Computed values

HSE06 run on (1 0 0)-oriented Zn2IrMg surface [I4/mmm], 7.6 Å film (remark: doubtful: it includes the strain energy of another functional's geometry) finished: specific surface energy = 1.5 J/m2